Crystal	Symmetry	System	Functional	Energy of formation [eV per atom]
Sb2Te2S	-	sheet	LDA	-0.06
CdGeZn$_{2}$Sn$_{2}$O$_{8}$	#12	-	PBEsol	-1.40
Cd$_{3}$Zn$_{2}$Te$_{5}$	#44	-	PBE	-0.46
InAlO$_{3}$	#8	-	MACE-MPA-0+D3(BJ) (machine-learned potential)	-2.36